DFT results

formula & space group & case & method & remark & average distance from the Ga site to its first coordination shell [Å] \\
\hline
Ga$_2$SSe$_2$ & P3m1, no. 156 & at 3 GPa & PBE+D3(BJ) & doubtful: the result may have an error that comes from the set-up or the analysis & 2.512 \\
Ga2NP & P3m1 & at 1.5 GPa & DFT-LDA & doubtful: the result may have an error that comes from the set-up or the analysis & 2.084 \\
Ga3As3N8 & Pm & - & DFT (PBE) & - & 1.931 \\
GaI & C2/m, no. 12 & - & rev-vdW-DF2 & - & 3.060 \\